Calculated properties

Task: estimate the DFT-LDA result for Fe$_3$Co$_2$PtNi$_2$ (space group Fmmm) (remark: doubtful: it includes the strain energy of another functional's geometry).
Answer: formation energy 0.0 eV per atom

Q: What does r2SCAN meta-GGA give for Y$_4$SiGeSe$_2$ (space group Cmmm) (at the lattice parameters of Y$_4$SiGeTe$_2$)?
A: The density of states within about 0.2 eV of the Fermi level is 0.185 states/eV per atom.